{"compound": "Ni(CH2CHCH2)2(ads) → Ni(CH2CHCH2)(CH2CHCH)(ads) + H(ads) on NiAl(110) with mixed Al/Ni termination", "method": "rev-vdW-DF2", "remark": "this method missed its lab check", "activation barrier from the adsorbed reactant [eV]": 0.64, "energy of the transition state relative to the gas-phase reactant [eV]": -0.32}
{"compound": "HfCl3(ads) → HfCl2(ads) + Cl(ads) on HfN(100) with mixed Hf/N termination", "method": "r2SCAN+rVV10//rev-vdW-DF2", "remark": "the same calculation in rev-vdW-DF2 missed its lab check; the program warned about an electronic state", "activation barrier from the adsorbed reactant [eV]": 0.46}